Computed values

## an O vacancy near the interface of orthorhombic Hf0.5Zr0.5O2(100) on amorphous SiO2, 0.3 Å into the orthorhombic Hf0.5Zr0.5O2 from interface 2, at a site bonded to 1 Hf + 1 Si + 1 Zr
TASK results
remark: one site in one model; shallow levels aren't counted; the defect moves or rebonds away from this site; a charge that is stable in HSE06 wasn't tried in r2SCAN
stable charge state with the Fermi level at the VBM of orthorhombic Hf0.5Zr0.5O2: 2 e
stable charge state (EF at CBM of orthorhombic Hf0.5Zr0.5O2): -2 e